{"formula": "low-density a-InGaZnO4 (ρ = 5.53 g/cm³)", "case": "Zn atom (bonded to 4 O; 3.43 Å from the defect) at interstitial H (charge -1; as a hydroxyl; nearest metals Zn at 2.4 Å, Ga at 2.5 Å, In at 2.5 Å, In at 2.8 Å and Ga at 3.2 Å)", "xc": "LAK on r2SCAN geometries", "remark": "such values missed their lab check; a learned potential made the glass; metals trap two of the electrons, and in HSE06 such forms are almost never as stable as charge +1; includes a lasting rearrangement of the glass", "quadrupole coupling C_Q of ⁶⁷Zn [MHz]": -20.4}